Within PBEsol, In2Ga3Al2P7 (R3m) is found to have a Hill shear modulus of 43.01 GPa, a modulus of elasticity (Hill average) of 109.2 GPa, an elastic tensor component C11 of 142.7 GPa and an elastic tensor component C12 of 49.28 GPa.